Calculated properties

rock-salt scandium(III) nitride, (001) biaxial strain, ε_∥ = -3%, ε_⊥ = 0 / PET-OMat-S (machine-learned potential) / lowest Γ-point phonon frequency excluding acoustic modes (imaginary reported as negative): 250.8 cm^-1
Cu4In3Sn (Pmm2, No. 25), +1.2% strain applied along the [001] axis / DFT-PBE / V/N: 18.4 Å3/atom
NbSiC2 (P6_3mc, No. 186) / DFT (r2SCAN) (remark: doubtful: it includes the strain energy of another functional's geometry) / enthalpy of formation: 0.03 eV atom⁻¹
magnesium tin nitride (R-3m, No. 166) / DFT-PBEsol / unit cell dimension a: 3.168 Å / unit-cell parameter c: 15.48 Å / density: 6.330 g/cm³ / mean nearest-neighbour distance: 2.226 Å